Calculated properties

crystal; space group; case; method; remark; result
purple plague (AuAl2); #225; (111) in-plane biaxial strain of +2%; EAM (force field); -; "energy difference ΔE with respect to the unstrained lattice -16.74 meV/atom; mean biaxial stress (tension positive) -4.196 GPa"
Sb2Te3; #164; +2% strain applied along the [1-100] axis; r2SCAN+D3(BJ); -; "energy difference ΔE with respect to the unstrained lattice 2.298 meV/atom; σ (uniaxial, tension positive) 1.126 GPa"
Ge2S3H2; #148; (0001) in-plane biaxial strain of +0.75%; rev-vdW-DF2; -; "energy difference ΔE with respect to the unstrained lattice 0.008 meV/atom; mean biaxial stress (tension positive) 0.103 GPa"
Ti3Sb; #223; -2.4% (001) biaxial strain, out-of-plane dimension fixed; PET-OMat-S (machine-learned potential); -; "energy difference ΔE with respect to the unstrained lattice 16.41 meV/atom; mean biaxial stress (tension positive) -6.550 GPa"
WRuCu; I4mm; -2% biaxial strain in the (110) plane; MACE-MPA-0 (machine-learned potential); -; "energy difference ΔE with respect to the unstrained lattice 19.66 meV/atom; mean biaxial stress (tension positive) -12.17 GPa"
Na2H11PO8; Pmn21; +1.5% uniaxial strain along [100]; r2SCAN+D3(BJ); -; "energy difference ΔE with respect to the unstrained lattice 0.278 meV/atom; σ (uniaxial, tension positive) 0.648 GPa"
Co5Al; #189; (0001) in-plane biaxial strain of +2%; PET-OMat-S (machine-learned potential); -; "energy difference ΔE with respect to the unstrained lattice 9.790 meV/atom; mean biaxial stress (tension positive) 6.683 GPa"
NiAs-type AuSn; -; +1.5% strain applied along the [0001] axis; DFT-PBEsol; doubtful; energy difference ΔE with respect to the unstrained lattice 2.132 meV/atom
Sc4NiPt3Cu4Sn4; P-43m; +2% biaxial strain in the (001) plane; DFT-PBEsol; doubtful; energy difference ΔE with respect to the unstrained lattice 0.865 meV/atom
Ni3Sn-type Ti3In; -; (0001) in-plane biaxial strain of +0.5%; PET-OMat-S (machine-learned potential); -; "energy difference ΔE with respect to the unstrained lattice 0.521 meV/atom; mean biaxial stress (tension positive) 0.850 GPa"
FePSe; P21/c; -0.75% uniaxial strain along [001]; DFT (r2SCAN); -; "energy difference ΔE with respect to the unstrained lattice 0.931 meV/atom; σ (uniaxial, tension positive) -2.667 GPa"
orthorhombic BaSiO3; -; +2.4% (001) biaxial strain, out-of-plane dimension fixed; PET-OMAD-S (machine-learned potential); -; "energy difference ΔE with respect to the unstrained lattice 8.109 meV/atom; mean biaxial stress (tension positive) 3.131 GPa"
In2SbAs; #115; +0.5% strain applied along the [110] axis; DFT-PBEsol; -; "energy difference ΔE with respect to the unstrained lattice 0.060 meV/atom; σ (uniaxial, tension positive) 0.158 GPa"
Sn5SSe3Te; #107; +2% strain applied along the [001] axis; DFT (r2SCAN); -; "energy difference ΔE with respect to the unstrained lattice 2.169 meV/atom; σ (uniaxial, tension positive) 1.183 GPa"
NbTi2SSe5; #156; +3% (0001) biaxial strain, out-of-plane dimension fixed; rev-vdW-DF2; -; "energy difference ΔE with respect to the unstrained lattice 16.32 meV/atom; mean biaxial stress (tension positive) 3.948 GPa"
V5Ru2Fe; #139; -2% strain applied along the [001] axis; MACE-MPA-0 (machine-learned potential); -; "energy difference ΔE with respect to the unstrained lattice 3.938 meV/atom; σ (uniaxial, tension positive) -4.691 GPa"
fluorite CaF2; -; -0.5% strain applied along the [111] axis; MACE-MPA-0 (machine-learned potential); -; "energy difference ΔE with respect to the unstrained lattice 0.074 meV/atom; σ (uniaxial, tension positive) -0.330 GPa"
Ti3SnO8; #3; +0.75% strain applied along the [100] axis; PET-OMat-S (machine-learned potential); -; "energy difference ΔE with respect to the unstrained lattice 0.324 meV/atom; σ (uniaxial, tension positive) 1.279 GPa"
Nb5Pb; Cmmm; +0.5% biaxial strain in the (010) plane; MACE-MPA-0 (machine-learned potential); -; "energy difference ΔE with respect to the unstrained lattice 0.724 meV/atom; mean biaxial stress (tension positive) 1.202 GPa"
Ca2CdPBi; #36; -1.5% strain applied along the [100] axis; SevenNet-l3i5 (machine-learned potential); doubtful: it relaxed to a cell whose proportions differ from the given one's by over 8%; "energy difference ΔE with respect to the unstrained lattice 0.834 meV/atom; σ (uniaxial, tension positive) -0.648 GPa"
W4Mo3; I4/mmm; +1% uniaxial strain along [110]; DFT-PBEsol; -; "energy difference ΔE with respect to the unstrained lattice 1.795 meV/atom; σ (uniaxial, tension positive) 3.811 GPa"
VHfCN; #160; ε = +1.5% along [1-100], all other strain components zero; PET-MAD-S 1.6 (machine-learned potential); -; "energy difference ΔE with respect to the unstrained lattice 3.284 meV/atom; σ (uniaxial, tension positive) 6.628 GPa"
LaScO2Se; #63; +3.6% strain applied along the [100] axis; MACE-MPA-0 (machine-learned potential); -; "energy difference ΔE with respect to the unstrained lattice 10.68 meV/atom; σ (uniaxial, tension positive) 5.239 GPa"
Ca2Ni6SnC; #166; (0001) in-plane biaxial strain of -2.4%; SevenNet-0 (machine-learned potential); -; "energy difference ΔE with respect to the unstrained lattice 7.195 meV/atom; mean biaxial stress (tension positive) -3.195 GPa"
Mg2LaTaO6; #148; +3% strain applied along the [11-20] axis; DFT-PBEsol; -; "energy difference ΔE with respect to the unstrained lattice 7.361 meV/atom; σ (uniaxial, tension positive) 6.379 GPa"
TaNbAs2; #44; (001) in-plane biaxial strain of +2.4%; PET-OMat-S (machine-learned potential); -; "energy difference ΔE with respect to the unstrained lattice 19.06 meV/atom; mean biaxial stress (tension positive) 7.056 GPa"
Ge3Se4; #12; (010) in-plane biaxial strain of -1.6%; MACE-MPA-0 (machine-learned potential); -; "energy difference ΔE with respect to the unstrained lattice 2.677 meV/atom; mean biaxial stress (tension positive) -1.158 GPa"
InGa3Sb2As2; P3m1; +1.2% uniaxial strain along [1-100]; DFT (r2SCAN); -; "energy difference ΔE with respect to the unstrained lattice 0.882 meV/atom; σ (uniaxial, tension positive) 0.963 GPa"
MgHg5S2Te4; #156; (0001) in-plane biaxial strain of -1.2%; PET-MAD-S 1.6+D3(BJ) (machine-learned potential); -; "energy difference ΔE with respect to the unstrained lattice 2.118 meV/atom; mean biaxial stress (tension positive) -0.895 GPa"
Ti5Cr; #65; +3% shear deformation between [001] and [010]; MACE-MPA-0 (machine-learned potential); -; "energy difference ΔE with respect to the unstrained lattice 1.564 meV/atom; σ_shear 1.048 GPa"
Mg2AgF5; #63; (001) in-plane biaxial strain of -2%; r2SCAN+D4; -; "energy difference ΔE with respect to the unstrained lattice 4.296 meV/atom; mean biaxial stress (tension positive) -2.856 GPa"
Al4SiC4; #186; +2% strain applied along the [0001] axis; SevenNet-l3i5 (machine-learned potential); -; "energy difference ΔE with respect to the unstrained lattice 4.440 meV/atom; σ (uniaxial, tension positive) 6.227 GPa"